We ran r2SCAN+U on MnVWO6 (P42nm) and found that its formation enthalpy is -2.3 eV/atom. In experiments on V2O3 (R-3c), the formation enthalpy is -290 kcal/mol (298 K). We ran DFT-PBE on V2O3 (Cmc21) and found that its formation enthalpy is -2.1 eV/atom. We ran r2SCAN+rVV10 on LiNb2Se4 (Pnnm) and found that its formation enthalpy is -1.2 eV/atom. As measured, V3Ge (Pm-3n) has a formation enthalpy of -141.2 kJ/mol (cubic, 298 K). When Cr3Si-type V$_{3}$Ge is calculated with DFT-PBE, the formation enthalpy is -0.3 eV/atom.